DFT results

crystal	symmetry	system	functional	result
alpha-quartz SiO2	P3221	Be-on-Si substitution (BeSi), charge -2, C2 symmetry, atom: the defect's Be, with 4 O as neighbours	RPBE at r2SCAN's lattice	single-atom (Einstein) wavenumber (stiffest axis, with all other atoms held) 691 cm-1
4H-SiC	-	O–O defect pair (OC–OC), 4H polytype, charge +2, C1 symmetry, atom: the defect's O with the longer distance to its nearest Si, with 3 Si as neighbours	r2SCAN meta-GGA	single-atom (Einstein) wavenumber (stiffest axis, with all other atoms held) 496 cm-1; single-atom (Einstein) wavenumber (middle axis, with all other atoms held) 488 cm-1; single-atom (Einstein) wavenumber (softest axis, with all other atoms held) 399 cm-1